| Formula | Symmetry | Theory | Remark | Excess enthalpy over a mechanical mixture of I-42d CuInS2 and I-42d CuBS2 [meV atom⁻¹] |
|---|---|---|---|---|
| Cu2InBS4 | I-4, no. 82 | HSE06 | doubtful: it includes the strain energy of another functional's geometry | 23.01 |